Calculated properties

C3H9F6N3O2V2 (P2221) by r2SCAN+U+rVV10 and HSE06 -> strongest infrared line 3233 cm-1, strongest infrared line's intensity 2373 km/mol, total infrared intensity 12063 km/mol, highest polar longitudinal frequency 3393 cm-1
cubic aluminum phosphide by DFT (r2SCAN) -> strongest infrared line 439 cm-1, strongest infrared line's intensity 1024 km/mol, total infrared intensity 1024 km/mol, highest polar longitudinal frequency 500 cm-1; vs experiment: zone-centre LO phonon 62.1 meV (zincblende)